Calculated properties

| crystal | case | functional | remark | minimum energy thermochemically required for the reaction at 0 K [eV] |
|---|---|---|---|---|
| the gas-phase dissociative electron attachment e⁻ + RuOCl2 → RuCl2⁻ + O | - | ωB97M-V//ωB97X-D3(BJ) | not checked against measurements; unsure, as CCSD(T) disagrees; a ground state's spin is unsure | 1.30 |
| dissociative electron ionisation of isolated CF₃CHFCHF₂ (products: CHF₂CHF, CF₃⁺, 2 e⁻) | parent molecule: 1,1,1,2,3,3-hexafluoropropane | CCSD(T)//ωB97X-D3(BJ) | - | 13.12 |